Simulation summary

| Crystal | Case | Theory | Remark | Result |
|---|---|---|---|---|
| gas-phase reaction Ru(acac)3 → Ru(acac)2 + acac | acac: acetylacetonate | PBE0-D3(BJ) | not checked against measurements | 298 K enthalpy of reaction 303.7 kJ mol⁻¹; ΔrS at 298 K, 1 bar 223 J/(mol K) |
| a-InGaZnO (In:Ga:Zn = 2:1:1) | In atom (bonded to 6 O at 2.10 to 2.34 Å), pristine, quenched model 2 | r2SCAN with semicore states | such values missed their lab check, which had only other elements; a learned potential made the glass | quadrupole coupling constant C_Q of ¹¹⁵In -99 MHz |
| Sc single atom on divacancy-defective freestanding h-BN monolayer | - | HSE06+rVV10 on r2SCAN+rVV10 geometries | the same calculation in r2SCAN+rVV10 missed its lab check | E_ads at the most favorable site, referenced to the isolated atom, positive for binding 8.43 eV; ETS − E_free atom for penetration through the sheet -7.56 eV; energy at the global minimum site vs. adatom on the pristine sheet -8.14 eV; energy at the through-sheet saddle point with respect to an adatom on the defect-free sheet -7.28 eV |
| dissociative electron ionisation of an isolated SnI molecule into Sn⁺, neutral I and 2 outgoing electrons | - | ωB97M-V//ωB97X-D3(BJ) | not checked against measurements | thermochemical threshold Eth(0 K) 9.70 eV |
| COH* dissociation into OH* and C* on the Si-terminated NbSi2(10-12) surface | - | rev-vdW-DF2 | this method missed its lab check | barrier height from the adsorbed reactant to the transition state 0.61 eV |
| α-aluminium oxide | Cd-for-Al substitution, q = -1, defect density 1×10²⁰ cm⁻³, without phonon-carrier scattering | HSE06 (partly with r2SCAN force constants) + T-matrix and Boltzmann transport | the same calculation in r2SCAN missed its lab check on dopants that give free carriers | average mass-only phonon-defect scattering rate at 2 THz 0.99 ns⁻¹; average mass-only phonon-defect scattering rate at 3 THz 8.5 ns⁻¹; average mass-only phonon-defect scattering rate at 4 THz 73 ns⁻¹; average mass-only phonon-defect scattering rate at 6 THz 160 ns⁻¹; average mass-only phonon-defect scattering rate at 8 THz 77 ns⁻¹; average mass-only phonon-defect scattering rate at 12 THz 41 ns⁻¹ |
| freestanding (001)-oriented brookite (Pbca) TiO2 film 5 cation layers thick | pristine surface, indexed using lattice parameters 9.2, 5.4 and 5.1 Å | r2SCAN on r2SCAN+rVV10 geometries | not checked against measurements; these methods wrongly put other TiO2 phases below rutile | energy relative to bulk rutile (P42/mnm) 328.8 meV per cation; bulk energy difference ΔE (parent crystal minus P42/mnm rutile) -28.7 meV per cation |
| gaseous BH(NEtMe)⁺ | singlet, cation of: (ethylmethylamido)hydridoboron | ωB97X-D3(BJ) | - | net Hirshfeld charge on the B atom 0.46 e; Hirshfeld charge on the terminal H atom bonded to the central B 0.06 e; sum of Hirshfeld atomic charges over the ethylmethylamido ligand 0.49 e |
| single Cs atom on free-standing monolayer 1H-MoS2 with a V_MoS6 vacancy complex (one Mo and its six S neighbours missing) | at its adsorption site | r2SCAN+rVV10 | - | QB(Cs) 0.86 e; μ_Cs (Hirshfeld) 0.03 Bohr magnetons; total magnetic moment 5 Bohr magnetons; distance of closest approach between Cs and S atoms 3.62 Å; distance of closest approach between Cs and Mo atoms 4.32 Å |
| Hf in place of Al at the 180° domain wall on (10-10) in wurtzite AlN | the zigzag inversion boundary IDB*, at +4% biaxial strain across the polar axis, charge +1, one defect per 94 Å² of wall | r2SCAN+rVV10 | not checked against measurements; uncorrected for its images' field, which can attract the wall | energy of attraction between the defect and the domain wall (negative if they repel) 0.114 eV; absolute energy difference between the two domains 0.000 eV |
| aqueous Si(OH)2F-OSiH3 + HF reaction (Si–O cleavage, SiO2 cluster model) | no further explicit waters, etchant at 1 mol/L, associative path | r2SCAN-D4/SMD//B3LYP-D4 | this method missed its lab check | ΔG‡ at 25 °C (maximum rise in G from the reactants or any prior minimum) 84.7 kJ mol⁻¹; log10 of the per-bond transition state theory rate in s⁻¹ at 25 °C in 1 M etchant -2.0 |
| cleavage of the Sn–O bond by aqueous OH⁻ in the Sn(OH)2F-OSn(OH)3 cluster model of SnO2 | 3 additional explicit water molecules, 1 M etchant, hydrolysis | LC-ωPBE-D3(BJ)/SMD//B3LYP-D4 | this method missed its lab check; includes the metal's uptake of water; the metal may hold too few waters; forms with a further bridge, which can be much lower, were left out | Gibbs free energy of association of the separated reactants into the reactant complex at 25 °C -147.7 kJ mol⁻¹; Gibbs energy of the activated complex for tin–oxygen bond rupture minus that of the isolated reactants at 25 °C -100.4 kJ mol⁻¹; ΔG of the product complex vs. separated reactants (25 °C) -126.6 kJ mol⁻¹ |